DFT results

At the DFT (PBEsol) level, ordered GaP0.6As0.4 in I-4m2 shows a bulk modulus B0 of 79 GPa.

At the DFT (PBEsol) level, NbN in I4_1md (+1.2% biaxial strain parallel to (001)) (remark: doubtful) shows an ε∞ (isotropic average) of 25.98 and a zero-frequency electronic refractive index (directional average) of 5.097.